First-principles data

| crystal | system | theory | remark | outward displacement of the Zr atom [Å] |
|---|---|---|---|---|
| bare monoclinic ZrO2(-111) | top Zr atom (originally bonded to 6 O) carrying 2 tfac (the surface has 2 H on its O atoms; tfac = trifluoroacetylacetonate), 1.33 nm² cell | r2SCAN+rVV10 | a state may be metastable | 0.03 |